Simulation summary

formula	symmetry	system	theory	result
Zr5Sb3	P6_3/mcm, #193	Sb_i^{0}, 48 atoms/cell	DFT (LDA)	density of states within about 0.4 eV of the Fermi energy 0.761 states/eV per atom
ZrAuZn2	-	(110) film, ~9 Å thick, outermost Zn replaced by Ag	DFT-PBEsol	computed bandgap 0.00 eV